Calculated properties

r2SCAN meta-GGA run on tetragonal Sr2CuGa3Sn4 (P-4m2, #115) finished: mean interband ε2 from 800 to 2500 nm = 21
r2SCAN meta-GGA run on Mg6IrPt5 (Cmmm) finished: electrons per atom (filled shells, Ir 5d) = 8.6, band centre from the Fermi level (filled shells, Ir 5d) = -2.06 eV, electrons per atom (filled shells, Pt 5d) = 9.4, band centre from the Fermi level (filled shells, Pt 5d) = -3.23 eV
r2SCAN meta-GGA run on monoclinic KLaCdO3 (P21/m, #11) finished: formation energy = -2.27 eV per atom
r2SCAN meta-GGA run on rhombohedral Rh2Se3 (R-3c, #167) finished: colour CIELAB (L*) = 77, colour CIELAB (a*) = -3, colour CIELAB (b*) = 0.00, colour CIELAB (C*) = 3
r2SCAN meta-GGA run on Ho3Ag3Ga8 (Immm) finished: unscreened plasma energy of free electrons = 3.06 eV, least unscreened plasma energy over polarisations = 2.39 eV, lowest plasmon = 13.82 eV, sunlight absorbed by an opaque piece = 40 %, daylight through a 10 nm film = 14 %, width of hyperbolic range = 0.00 eV
r2SCAN meta-GGA run on CaLa2Pd4Ge3 (P-4m2) finished: permittivity at 633 nm (ε1) = -0.39, permittivity at 633 nm (ε2) = 12
r2SCAN meta-GGA run on monoclinic Mg4Zn2Ga5 (P2/m, #10) finished: field gradient Vzz (Zn) = 4.72 ×10²¹ V/m², field gradient's asymmetry (Zn) = 0.31, quadrupole coupling size (Zn) = 13.9 MHz, highest NQR line (Zn) = 4.11 MHz
r2SCAN+rVV10 run on monoclinic Tl3Er2SbS6 (C2/m, #12) finished: electron density of states mass = 0.37 m_e, effective density of conduction states at 300 K = 5.6e+18 per cm³, distance to the next conduction band = 1.05 eV, hole mass = 0.51 m_e, hole density of states mass = 0.52 m_e, effective density of valence states at 300 K = 9.4e+18 per cm³
r2SCAN+rVV10 run on monoclinic Sr3Rh2Sb4 (C2/m, #12) finished: absorption of a small sphere in water (400 to 700 nm) = 19 μm²/μm³, absorption of a small sphere in water (700 to 1350 nm) = 5.7 μm²/μm³
r2SCAN meta-GGA run on tetragonal Sr3CoON2 (P4/mmm, #123) finished: shear modulus = 47.1 GPa, Young's modulus = 118 GPa, Poisson ratio = 0.25, density = 4.78 g/cm³, hydrostatic bulk modulus = 79.2 GPa, universal anisotropy index = 0.25
r2SCAN meta-GGA run on cubic BaRhP (P213, #198) finished: bulk modulus = 88 GPa
r2SCAN+rVV10 run on monoclinic Cs3GeTe3 (C2/c, #15) finished: formation energy = -1.01 eV per atom